When FeSbO4 [I41md] (-2.4% biaxial strain in the (001) plane) is calculated with PET-OMat-S (machine-learned potential), the energy relative to the unstrained structure is 12.61 meV atom⁻¹ and the average in-plane stress (tensile positive) is -7.632 GPa.

When Co2AgCu [Cm] is calculated with hybrid DFT (HSE06) (remark: doubtful: the cells may be in different spin or electronic states, so their differences needn't come from the stated change), the D(E) averaged from about 0.4 eV below to about 0.4 eV above EF is 0.238 states/eV per atom, the spin polarisation of the electronic states near the Fermi level is -4.66 % and the largest local magnetic moment (spin contribution) is 2.221 μ_B.

When Mo2RuCo5 [Amm2] is calculated with MACE-MPA-0 (machine-learned potential) (remark: without LO-TO splitting), the highest phonon wavenumber at q = 0 (without LO–TO splitting) is 223 cm^-1.

When rhombohedral PdAu2Sn4 [No. 166] is calculated with DFT (PBEsol), the average volume per atom is 22.6 Å3/atom.